First-principles data

hybrid DFT (HSE06) run on monoclinic CuInSTe(010) (space group Cc), 8.2 Å thick finished: surface energy per unit area = 0.3 J/m^2
DFT (r2SCAN) run on tetragonal Al₂IrRu₃Ta₂ (space group P4mm) finished: electronic density of states near the Fermi level (within about 0.2 eV) = 0.474 states/eV per atom